We ran PBEsol on Sn$_{2}$HfGeAs$_{4}$ (Cm) and found that its formation energy per atom is 0.04 eV per atom.
When Mo$_{2}$N (P$\bar{3}$1m) is calculated with PET-OMat-S (machine-learned potential), the formation energy per atom is -0.32 eV per atom. In the lab, Mo2N (phase not stated) shows a formation enthalpy of -19.5 kcal/mol, or -0.282 eV/atom (298.15 K, combustion calorimetry).
We ran optB88-vdW on WCo$_{2}$B$_{4}$ (Immm) and found that its formation energy per atom is -0.31 eV per atom.
We ran TM on Al$_{5}$P$_{3}$AsSb (R3m) (remark: doubtful: it includes the strain energy of another functional's geometry) and found that its formation energy per atom is -0.36 eV per atom.
When Be$_{4}$CdTe$_{5}$ (I$\bar{4}$m2) is calculated with TM, the formation energy per atom is -0.30 eV per atom.
When Y$_{3}$Al (Pm$\bar{3}$m) is calculated with LDA, the formation energy per atom is -0.23 eV per atom.
We ran PBEsol on Ba$_{2}$TeSe$_{2}$S (P1) and found that its formation energy per atom is -1.36 eV per atom.
When Si$_{3}$GeSn$_{2}$ (I$\bar{4}$m2) is calculated with r²SCAN, the formation energy per atom is 0.14 eV per atom.
We ran PBEsol on Lu3TaO7 (C2221) and found that its formation energy per atom is -3.42 eV per atom.
When YAg$_{2}$Al (P6$_{3}$/mmc) is calculated with rMS-RPBEl (remark: doubtful: it includes the strain energy of another functional's geometry), the formation energy per atom is -0.40 eV per atom.
When WTa$_{2}$Pt (P4/mmm) is calculated with PET-OMAD-S (machine-learned potential), the formation energy per atom is -0.28 eV per atom.
When TiV2Mn3 (P4/mmm) is calculated with PBEsol, the formation energy per atom is -0.33 eV per atom.
We ran r2SCAN+D3(BJ) on ordered In$_{0.5}$Al$_{0.5}$Ag$_{3}$ (P4/mmm) and found that its formation energy per atom is -0.03 eV per atom.
When ordered AlP$_{0.75}$As$_{0.25}$ (Pmm2) is calculated with AM05 (remark: doubtful: it includes the strain energy of another functional's geometry), the formation energy per atom is -0.49 eV per atom.
We ran rVV10 on ThOHI (R-3m) and found that its formation energy per atom is -2.31 eV per atom.
When In$_{2}$S$_{2}$Te (I4$_{1}$md) is calculated with r²SCAN, the formation energy per atom is -0.66 eV per atom.
We ran r²SCAN on In2MnZnF6 (Fm-3m) and found that its formation energy per atom is -2.34 eV per atom.
When hexagonal beta-CuCNS is calculated with r2SCAN+D3(BJ), the formation energy per atom is 0.10 eV per atom.
We ran vdW-DF3-opt1 on ScAgGa (P$\bar{6}$m2) and found that its formation energy per atom is -0.48 eV per atom.
When SrSnO$_{3}$ (R$\bar{3}$c) is calculated with PBEsol, the formation energy per atom is -2.35 eV per atom.
We ran optPBE-vdW on TaRhPdAg (Pmmm) and found that its formation energy per atom is -0.11 eV per atom.
When ZrNbP2 (R3m) is calculated with optPBE-vdW, the formation energy per atom is -1.08 eV per atom.
We ran WC on K$_{2}$NaLiZn$_{2}$Se$_{4}$ (C222) and found that its formation energy per atom is -0.96 eV per atom.
We ran MS2 on YRhInGa$_{4}$ (P4/mmm) (remark: doubtful: it includes the strain energy of another functional's geometry) and found that its formation energy per atom is -0.60 eV per atom.